amorphous SiO2 with 2.1 OSiMe3/nm² and 2.1 OH/nm², band of the antisymmetric C-H stretch of CH3 bonded to Si (18 modes per cell), computational cell 1.5 nm² in area | GGA-PBEsol (remark: one small patch, and a learned potential made the glass) | mean length of the stretching bonds 1.103 Å
clean (2 × 1) Si(001) surface, band of the Si-H stretch of SiH bonded to C and two Cl (one mode per cell) at the reacting site after the step SiH2Cl2(g) → SiHCl2* + H* (at the two atoms of one dimer (bare Si and bare C)), computational cell 2.4 nm² in area | GGA-PBEsol (remark: the product may have lower forms) | mean length of the stretching bonds 1.495 Å